Calculated properties

[HSEsol] Ti2Nb3Ru5(100) surface (C2/m), 12.9 Å film (remark: doubtful: it includes the strain energy of another functional's geometry): surface energy per unit area = 2.75 J m-2
[r²SCAN+SOC] Bi-I, Rh at a substitutional site, 1 in 32 (remark: doubtful): DOS within ~0.4 eV of EF = 0.347 states/eV per atom
[WC] scheelite-type LuVO4 (I41/a), Cu substituting for V, 1 in 4: total spin moment ms of the cell = 2.001 μB, maximum local spin moment = 0.477 μB
[r²SCAN] V2CrRh5 (Amm2) (remark: not the ground state): ρ_calc = 10.33 g/cm3, mean nearest-neighbour distance = 2.625 angstrom, lattice parameter a = 4.297 angstrom, b lattice parameter = 5.415 angstrom, c = 9.238 angstrom, mean bond length at the Cr site for 12-fold coordination = 2.671 angstrom
[LDA] Cu4TiGeSe6 (Cm) (remark: doubtful: it includes the strain energy of another functional's geometry): mixing energy relative to Cu2GeSe3 and Cu2TiSe3 in the Imm2 structure = 1.357 meV atom⁻¹
[HSE] Fe3Co2Ni (P4mm), (110) surface, 3.5 Å film (remark: doubtful: it includes the strain energy of another functional's geometry): surface energy per unit area = 1.82 J m-2
[HSE12] Ca2PbBr6 (P-31m), (10-10) surface, 12.6 Å film: valence band maximum below the vacuum level = 7.32 eV
[HLE17] ordered In0.375Al0.625N (Cm), Sn-for-Al substitution (site 4 of 5), 1 in 10: theoretical largest energy gap near the Fermi level = 1.556 eV, theoretical highest occupied to lowest unoccupied eigenvalue gap = 0.000 eV
[GGA-PBEsol] Co2CuAl2 (I4/mmm): bulk elastic modulus = 158 GPa
[r²SCAN] wurtzite ZnSe (P63mc), Ag-for-Zn substitution, 1 in 18 (remark: doubtful): total spin moment ms of the cell = 0.263 μB, maximum local spin moment = 0.040 μB
[GGA-PBEsol] HfZrNbS6, neutral Nb-on-Zr antisite in a sheet, 36-atom cell, from the pure elements: formation energy = 1.43 eV
[GGA-PBEsol] Mg6MnGa2(10-10) surface (P-62m), 13.9 Å film (remark: not the ground state): work function Φ = 3.87 eV
[HSE] Cd5HgSSe5 (R3), Sb-for-Se substitution (site 2 of 3), 1 in 20: theoretical largest energy gap near the Fermi level = 0.766 eV, theoretical highest occupied to lowest unoccupied eigenvalue gap = 0.766 eV, total spin moment ms of the cell = 1 μB, maximum local spin moment = 0.393 μB
[PET-OMat-S (machine-learned potential)] Zn2Ge2SbP3 (C2): ΔEf = -0.13 eV atom⁻¹
[HSE] Ca6GeO8 (Fm-3m), neutral O interstitial, 30-atom cell: theoretical largest energy gap near the Fermi level = 4.451 eV, theoretical highest occupied to lowest unoccupied eigenvalue gap = 4.451 eV
[PET-MAD-S 1.6 (machine-learned potential)] Ti2TaGe (P4/mmm), (110) surface, 4.7 Å film: surface energy per unit area = 1.99 J m-2
[HSE] Rh3InPbS2 (R-3m): DOS within ~0.4 eV of EF = 0.207 states/eV per atom
[mTASK] ordered BeSnP1.5As0.5 (C2), Ga-for-Sn substitution, 1 in 8: theoretical largest energy gap near the Fermi level = 1.423 eV, theoretical highest occupied to lowest unoccupied eigenvalue gap = 0.000 eV
[PBEsol+DMFT] NbPt2 (Fmmm): maximum dynamically screened moment of a d shell in the paramagnetic state = 0.107 μB, largest instantaneous d-electron local moment = 1.685 μB, mass enhancement factor = 1.075
[r²SCAN] Zr4CoAg(110) surface (P4/mmm), 6.8 Å film (remark: doubtful): work function Φ = 3.79 eV
[HSE] ordered Hf0.25Zr0.5Ti0.25O2(100) surface (Imm2), 10.1 Å film (remark: doubtful: a label or description may not fit the structure that was computed): electron affinity (EA) = 4.62 eV
[GGA-PBEsol] Ta4V5WC5 (P3m1), B-for-C substitution (site 1 of 5), 5% B: DOS within ~0.4 eV of EF = 0.481 states/eV per atom
[HSE] ordered HfSn0.5Ge0.5O4 (P2/m), neutral O-site vacancy (next to 1 Ge and 2 Hf), 24-atom cell: theoretical largest energy gap near the Fermi level = 2.512 eV, theoretical highest occupied to lowest unoccupied eigenvalue gap = 2.512 eV
[PBEsol0] ScGe2TaO8 (I-4): theoretical largest energy gap near the Fermi level = 6.077 eV, theoretical highest occupied to lowest unoccupied eigenvalue gap = 6.077 eV